Calculated properties

According to r2SCAN+U+V (U and V by linear response), barium iron tantalate (Ba2FeTaO6) [P4/mmm, #123] (element: Fe) has a band gap calculated with r²SCAN+U+V of 2.51 eV.